First-principles data

r2SCAN meta-GGA gives BaCu<sub>3</sub>Sb<sub>2</sub> [C2/m] a maximum ρλ over the transport axes of 68.9 ×10⁻¹⁶ Ω m².
r²SCAN+rVV10 gives Sr<sub>2</sub>AgSi [R3m] an average Bader charge of Sr of 0.99 e, an average Bader charge of Ag of -0.84 e and an average Bader charge of Si of -1.15 e.
r2SCAN meta-GGA predicts that YPd12B4 [Im-3] has an ε″ (interband, 0.5 eV) of 84, an ε″ (interband, 0.75 eV) of 38, an ε″ (interband, 1 eV) of 27, an ε″ (interband, 1.25 eV) of 28, an ε″ (interband, 1.5 eV) of 26 and an ε″ (interband, 2 eV) of 20.
r²SCAN+rVV10 shifted to the HSE06 gap predicts that CsRbLiI<sub>3</sub> [Cmcm] has a refractive index n<sub>a</sub> at 589 nm of 1.83, a n<sub>b</sub>(589 nm) of 1.85 and a refractive index at 589 nm for light polarized along c of 1.83.
r2SCAN meta-GGA predicts that Co2Sn5 [C2/c] has an average Bader charge of Co of -0.49 e and an average Bader charge of Sn of 0.19 e.
r²SCAN+U predicts that LiCoAsO4 [Pnma] has a minimum arsenic–oxygen bond distance d<sub>min</sub> of 1.67 angstrom, a minimum cobalt–oxygen bond distance d<sub>min</sub> of 2.06 angstrom and a minimum lithium–oxygen bond distance d<sub>min</sub> of 2.11 angstrom.
r²SCAN+rVV10 gives Tl2RhCl6 [No. 148] an ω<sub>p</sub> of 1.57 eV, a root-mean-square Fermi velocity of 2.19 ×10⁵ m/s, a ρλ of 46.5 ×10⁻¹⁶ Ω m², a ħω_p,min of 1.53 eV, a ħω_p (max) of 1.64 eV and a ρλ product along the best axis of 42.8 ×10⁻¹⁶ Ω m².
r2SCAN meta-GGA predicts that Sr<sub>2</sub>PdIn<sub>2</sub>Sn<sub>4</sub> [I4/mmm] has a minimum palladium–indium bond distance d<sub>min</sub> of 2.72 angstrom, a minimum palladium–tin bond distance d<sub>min</sub> of 2.74 angstrom and a minimum strontium–tin bond distance d<sub>min</sub> of 3.50 angstrom.